Calculated properties

Crystal; Space group; Case; Method; Result
RuGa2; Fddd; +1% biaxial strain in the (001) plane; hybrid DFT (HSE06); "theoretical direct band gap 1.518 eV; E_strained − E_unstrained 2.372 meV atom⁻¹; mean in-plane stress (negative in compression) 2.961 GPa"
C6H9N3Se2; P2_1; -; DFT (LDA); theoretical E_g 1.38 eV